Simulation summary

hydroxylated monoclinic ZrO₂(001) surface (7.5 bridging OH/nm²), surface Zr atom (bonded to 6 O, and to O of the adsorbate; 1.1 Å below the adsorbate-free surface's top heavy atom) beside reacted acetic acid (split into C2H3O2 (on Zr) and H (on O)), surface concentration Γ = 0.93 nm⁻² by PBEsol ΔSCF on r2SCAN+rVV10 geometries (remark: its lab check passed, but had no case like this; its calibration, in a metal, may not carry over; other products may be lower; less sure for a transition metal in a compound) -> binding energy E_b of the zirconium 3d5/2 level with respect to the vacuum level of the surface without adsorbates (calibrated to one measured line) 186.56 eV